Simulation summary

Calculations on the tetragonal TaNb4Ru5(101) surface (P4/m, no. 83) (thickness t = 11.2 Å) with HISS yield a workfunction of 3.7 eV.